Simulation summary

* Ag2AuBi (#216): PET-MAD-S 1.6 (machine-learned potential) volume per atom 20.6 A^3/atom